{"formula": "RaAu", "sg": "#62", "xc": "r2SCAN", "product λ⟨ω²⟩ of EPC constant and mean square phonon frequency [meV²]": 11, "ω_log (r2SCAN) [meV]": 5.5}
{"formula": "ScGe", "sg": "Cmcm", "xc": "r2SCAN", "product λ⟨ω²⟩ of EPC constant and mean square phonon frequency [meV²]": 142, "α²F-weighted log-average phonon energy from r2SCAN, including any correction for SOC [meV]": 19.9}
{"formula": "TiAl3", "sg": "#139", "xc": "r2SCAN", "product λ⟨ω²⟩ of EPC constant and mean square phonon frequency [meV²]": 158, "α²F-weighted log-average phonon energy from r2SCAN, including any correction for SOC [meV]": 30.5}